DFT results

KGdI4 (#10) was studied in HSE06, where its calculated minimum direct energy gap equals 3.57 eV and its density equals 4.02 g/cc.